DFT results

With HSE, we obtain for Ga4Al2P5Sb (P3m1) (on the lattice of Ga4Al2As5Sb) (remark: without LO-TO splitting) a maximum zone-center phonon frequency (no LO-TO splitting) of 407 cm⁻¹.
Calculations on Mg3RhGa2 (Immm) (uniaxial [100] strain of +2%, laterally clamped) with HSE (remark: doubtful: it relaxed to a cell whose proportions differ from the given one's by over 8%; without LO-TO splitting) yield a maximum zone-center phonon frequency (no LO-TO splitting) of 282 cm⁻¹.
With r²SCAN, we obtain for BaSrPb (F-43m) (remark: without LO-TO splitting) a maximum zone-center phonon frequency (no LO-TO splitting) of 93 cm⁻¹.
Calculations on Cd3Hg2SeTe4 (I-4m2) with GGA-PBEsol (remark: without LO-TO splitting) yield a maximum zone-center phonon frequency (no LO-TO splitting) of 156 cm⁻¹.